Calculated properties

compound; symmetry; case; functional; remark; result
Sr₆RhPd; C2/m, no. 12; -; r²SCAN+rVV10; -; V/N 41.6 A^3/atom
Ba₂In₅P₅; Pnma, no. 62; silicon replacing phosphorus (Si_P), 4c position, (x, y, z) = (0.3, 0.25, 0.12), growth chemical potentials minimizing the defect's E_form; r²SCAN+rVV10 with HSE06 band edges; -; E_form (EF at midgap) 0.29 eV
CrTe₂; P3̄m1, no. 164; -; r²SCAN+rVV10; -; "net moment μ_net of the free-standing layer 2.5 μB per formula unit; layer thickness d (between outermost atomic centres) 3.36 angstrom; lattice strain on going from bulk to free-standing monolayer -4.2 %; interlayer d-spacing of the bulk 6.12 angstrom; closest interlayer contact distance 3.76 angstrom"
SrCa3Te4; Cmmm; Nd on Ca's site, site 2b at 0.5 0 0; r²SCAN+rVV10 with HSE06 band edges; -; "number of unpaired electrons outside 4f shells in charge state +1 0.00; number of unpaired electrons outside 4f shells in charge state 0 1"
Mg₃ZnO₄; Cmmm, no. 65; native oxygen interstitial (Oᵢ); hybrid DFT (HSE06); -; "(1+/0) donor level above the valence band 0.39 eV; (1+/0) donor level below the conduction band 4.90 eV; (0/2-) transition level above the valence band 4.41 eV; (0/2-) transition level below the conduction band 0.88 eV"
delafossite CuFeO2; R-3m; (11-20) surface, ending in CuFeO2 over CuFeO2, from the bulk band edges; r²SCAN+U; -; ionization potential (IP) 4.81 eV
Ni3Mo2O8(SeO3); P-1; (100) surface, ending in O over Ni, O, O and MoO; r²SCAN+U; -; surface formation energy 0.70 J/m2
K4SrU3O12; Im-3m; (100) surface, ending in K4O2 over O, from the bulk band edges; DFT (r2SCAN); -; electron affinity χ 1.93 eV
KNaNdNbO₅; P4/nmm, no. 129; (100)-oriented surface, outermost layer 2 O, subsurface KNaNdNbO; DFT (r2SCAN); 4f levels left out; "onset of empty surface states below the bulk CB edge 0.42 eV; direction-averaged surface stress (tensile positive) -0.4 N/m"
Ca₂TiO₄; Pnma, no. 62; fluorine replacing oxygen (F_O), 8d: 0.16, 0.54, 0.28; r²SCAN with HSE06 band edges; -; "number of singly occupied orbitals in the +1 charge state 0.00; number of singly occupied orbitals in the 0 charge state 1; number of singly occupied orbitals in the -1 charge state 0.00"
weberite-type La₃TaO₇; -; (001)-oriented surface, outermost layer La₂O₃, subsurface 2 O, from the bulk band edges; hybrid DFT (HSE06); -; electron affinity χ -0.38 eV
MgZn₃S₄; I4̄2m, no. 121; sulfur vacancy (V_S); r²SCAN with HSE06 band edges; -; "ZPL energy for electron capture by the +1 charge state 2.02 eV; Franck–Condon relaxation energy on electron trapping by the +1 charge state 1.11 eV; mean energy of the phonons coupled to electron capture by a center of charge +1 18 meV; lower-bound estimate of the Huang–Rhys parameter S for electron trapping in charge state +1 62.4; classical ΔEb for nonradiative electron capture at charge +1 0.19 eV; photoluminescence peak energy for radiative recombination of a conduction-band electron with the defect in charge state +1 0.92 eV"
AgAl(Te₁₋ₓSₓ)₂ (x = 0.75); I4̄2d, no. 122; random-alloy phase; r²SCAN+rVV10; -; "ΔH_mix 29.4 meV per atom; regular solution parameter Ω 0.314 eV per shared site; density 4.46 g/cm³; unit-cell volume increase over the Vegard value -0.5 %"
PtTe₂Se₂; C2/m, no. 12; -; r²SCAN+rVV10; -; "shortest Te–Se distance 2.51 angstrom; shortest Pt–Se distance 2.52 angstrom"
TlUTe₂Br; P2₁/m, no. 11; -; r²SCAN+rVV10; -; net magnetic moment μ 0.40 Bohr magnetons per atom
BeO; P42/mnm; S on O's site; r²SCAN with HSE06 band edges; -; "(3+/1+) transition level above the valence band 0.86 eV; (3+/1+) transition level below the conduction band 8.28 eV; (1+/0) donor level above the valence band 1.83 eV; (1+/0) donor level below the conduction band 7.31 eV"